HSE predicts that Ba₂LaPaO₆ [Fm3̄m, cubic] has a calculated electronic band gap of 5.02 eV.

r²SCAN gives Li4SiSe4 [I-42m] a mean atomic volume of 22.7 A^3/atom.

r²SCAN+U predicts that CoMnRh₂O₆ [R3, rhombohedral] has a total magnetic moment per atom of 0.60 μ_B/atom.

r²SCAN+rVV10 predicts that ordered Mg₀.₅Cd₀.₅Te [Pmc2₁, orthorhombic] has a shear modulus μ of 13 GPa and a Young's modulus E of 35 GPa.